Simulation summary

crystal	symmetry	case	experimental value	method	remark	result
InAlAs2	R3m	(01-18) surface, ending in As over InAlAs, from the bulk band edges	-	r2SCAN+rVV10	-	ionization energy 5.2 eV
Ni₀.₇₅Mg₀.₂₅TiO₃	R3̄, #148	random solid solution	-	HSE06 hybrid DFT	-	calculated band gap 4.3 eV
silver zinc indium sulfide (AgZn₃InS₅)	P1, #1	V_{S} defect, 1a (0.39, 0.02, 0.99), allowed μ_i giving the lowest defect ΔH_f	-	r2SCAN with HSE06 band edges	further charges may be stable	formation energy with Fermi level in mid gap 1.86 eV
rhombohedral perovskite lanthanum aluminium oxide	-	V_{La} defect, growth conditions giving the lowest defect formation energy	-	r2SCAN with HSE06 band edges	-	formation energy with Fermi level in mid gap 0.31 eV
strontium zirconium oxide (Sr₂Zr₃O₈)	C2/m, #12	Zr_{Sr} defect	-	r2SCAN with HSE06 band edges	further charges may be stable	transition level above valence band (+2/+1) 4.54 eV; transition level below conduction band (+2/+1) 0.96 eV
B-ditantalum pentoxide	-	Cr_{Ta} defect	-	HSE06 hybrid DFT	-	emission width at 300 K (electron capture at charge -1) 0.79 eV
IrS2	Pnma	Cl on S's site, site 4c at 0.49 0.25 0.72, in the growth that favours it most	-	r2SCAN with HSE06 band edges	further charges may be stable	formation energy with Fermi level in mid gap 0.85 eV
β-trisilicon tetranitride	-	O_{N}–V_{N}	-	PBE0	-	binding energy (positive if they attract) (O_N(+1) + v_N(+1) → O_N–v_N(+2)) -0.30 eV; binding energy (positive if they attract) (O_N(+1) + v_N(-1) → O_N–v_N(0)) 1.55 eV
zinc molybdenum oxide (Zn₂Mo₃O₈)	P6₃mc, #186	(101̄0) surface plane, 2 O termination above Zn₂O₂, from the bulk band edges	Zn2Mo3O8 (P63mc): ionisation energy = 6.3 eV (polycrystalline film, unintentionally n-type)	r2SCAN+U	-	ionization energy 6.6 eV
CsHoK₂O₈P₂	P3̄m1, #164	V_{Cs} defect, growth conditions giving the lowest defect formation energy	-	r2SCAN with HSE06 band edges	further charges may be stable	formation energy with Fermi level at valence band top (charge 0) 1.55 eV; formation energy with Fermi level at valence band top (charge -1) 3.12 eV
Li2CoSnS4	Pc	(011) surface, ending in Li0.5S (out of LiS) over CoS, from the bulk band edges	-	HSE06 hybrid DFT	-	electron affinity 3.6 eV
MgHgCd2S4	I-42m	self-trapped hole	-	r2SCAN+rVV10	no self-trapped carrier was found	trapping energy 0.00 eV